Computed values

| crystal | space group | system | functional | remark | result |
|---|---|---|---|---|---|
| Lu2O7Ti2 | C2/m | +3% axial strain along [001] at fixed cross-section | r²SCAN+SOC | - | calculated E_gap 4.0 eV |
| α-SeSn | Pnma | +1.6% axial strain along [100] at fixed cross-section | rVV10 | - | lowest optical phonon frequency at Γ (imaginary shown as negative) 20.77 cm⁻¹ |
| GaIn6N8Y | P3m1 | - | PET-OMAD-S (machine-learned potential) | - | Voigt–Reuss–Hill shear modulus 37.90 GPa; E_Hill 103.6 GPa; single-crystal elastic constant C11 192.2 GPa; single-crystal elastic constant C12 100.5 GPa; single-crystal elastic constant C13 90.89 GPa; single-crystal elastic constant C33 214.6 GPa |
| BaCuInZn | R3m | - | hybrid DFT (HSE06) | - | electronic DOS in a window of about ±0.2 eV centered on the Fermi energy 0.617 states/eV per atom; average electron speed at the Fermi level 4.669 10⁵ m/s |
| Mo3N5Ru2 | P-6m2 | - | PET-MAD-S 1.6 (machine-learned potential) | without LO-TO splitting | ω_max(Γ) 667 cm⁻¹ |
| BiI2PTe2 | Pm | - | DFT-LDA | - | heat of formation -0.3 eV/atom |
| Ga3Ge3SSb3Se2 | P31m | - | HSE06+D3(BJ) | - | average electron effective mass 0.13 m₀ |
| Hg5S4Te | I-4m2 | on the lattice of Cd5S4Te | HISS | - | calculated lowest direct band-gap energy E_dir 0.332 eV |
| N2Zr3 | R-3m | under uniaxial strain of -1.2% in the [1-100] direction | OFR2 | - | calculated E_gap 0.0 eV |
| C3V4 | Cmmm | - | DFT (r2SCAN) | doubtful: two programs disagree under PBEsol | heat of formation -0.6 eV/atom |
| PtSiTi | P63mc | - | DFT (PBEsol) | - | lowest optical phonon frequency at Γ (imaginary shown as negative) 96.48 cm⁻¹ |
| In4K | I4/mmm | - | PET-MAD-S 1.6 (machine-learned potential) | without LO-TO splitting | ω_max(Γ) 162 cm⁻¹ |
| Al5As4In2Sb3 | R3m | - | MACE-MPA-0 (machine-learned potential) | without LO-TO splitting | ω_max(Γ) 341 cm⁻¹ |
| CuInPtSc | F-43m | - | hybrid DFT (HSE06) | - | electronic DOS in a window of about ±0.2 eV centered on the Fermi energy 0.404 states/eV per atom; average electron speed at the Fermi level 6.946 10⁵ m/s; Voigt–Reuss–Hill shear modulus 43.36 GPa; E_Hill 116.8 GPa; single-crystal elastic constant C11 154.0 GPa; single-crystal elastic constant C12 114.5 GPa |
| Mo3TaTi2 | Cmmm | under uniaxial strain of +1% in the [100] direction | DFT (r2SCAN) | - | maximum distance from Ta to its first-shell neighbors 2.785 Å; mean strain normal to the load axis -0.460 % |
| C2TiV | P63/mmc | - | MACE-MPA-0 (machine-learned potential) | - | single-crystal elastic constant C44 209.6 GPa; Poisson's ratio (Voigt–Reuss–Hill average) 0.253; longitudinal sound velocity vl (polycrystalline) 10.43 km/s; polycrystalline transverse sound velocity 5.995 km/s; Debye temperature (elastic) 936.9 K |